Task: estimate the PBEsol result for GeSiN2O (space group P21) (-1% uniaxial strain along [010]).
Answer: volume per atom 12.9 Å³/atom